Calculated properties

tetragonal Sr4MgFe2O6S2 (P-4m2) was studied in DFT-r2SCAN, where its mean Bader charge on strontium atoms equals 1.58 e, its mean Bader charge on magnesium atoms equals 1.66 e, its mean Bader charge on iron atoms equals 1.71 e, its mean Bader charge on oxygen atoms equals -1.36 e and its mean Bader charge on sulfur atoms equals -1.60 e.

orthorhombic Nb2AsP (Imm2) was studied in DFT-r2SCAN, where its As-site V_zz equals 3.56 ×10²¹ V/m², its As-site field-gradient asymmetry parameter equals 0.25, its As quadrupolar coupling magnitude equals 26.8 MHz, its max. NQR freq. (As) equals 13.5 MHz, its P-site V_zz equals 0.75 ×10²¹ V/m² and its P-site field-gradient asymmetry parameter equals 0.58.